Formula & System & Functional & Remark & ¹⁷O isotropic hfcc [MHz] & Principal value of A(¹⁷O) with the smallest magnitude [MHz] & Intermediate-magnitude ¹⁷O A-tensor principal component [MHz] & ¹⁷O hyperfine coupling A$_{zz}$ (largest-magnitude principal value) [MHz] \\
\hline
amorphous InGaZnO4 & O atom (neighbours Ga at 1.79 Å (which has 3 O), Zn at 1.97 Å (5 O), Zn at 2.00 Å (5 O); 2.6 Å from the defect) at an O vacancy (charge +1; the missing O was bonded to 1 In, 1 Ga and 2 Zn; nearest metals Ga at 1.9 Å, Zn at 2.0 Å, In at 2.5 Å, Zn at 2.6 Å and Zn at 3.3 Å) & LAK on r²SCAN geometries & not checked against measurements; a learned potential made the glass; it may ionize in a larger cell; this form is never the stable one in HSE06 & -57.6 & -46.4 & -46.5 & -79.8 \\